{"compound": "Ca10CuAg", "space_group": "No. 139", "method": "r²SCAN+rVV10", "mean atomic volume [Å³ per atom]": 35.7}
{"compound": "KNaTa2O6", "space_group": "No. 225", "method": "MGGAC", "remark": "doubtful", "orientationally averaged effective hole mass (harmonic average) [m_0]": 1.530}